First-principles data

According to r2SCAN on r2SCAN+rVV10 geometries, a surface Mo atom (bonded to 2 O and 10 Mo, and to Cl of the adsorbate; 1.1 Å below the adsorbate-free surface's top heavy atom) beside intact adsorbed HfCp2Cl2 on (110) surface of molybdenum with a 2×1 superstructure of oxygen in threefold hollows at half-monolayer coverage (adsorbed at an areal density of 0.89/nm²) has a ground-state Bader charge of Mo of 0.64 e and a QTAIM charge of Mo in the presence of the core hole, including the hole's charge of 0.18 e.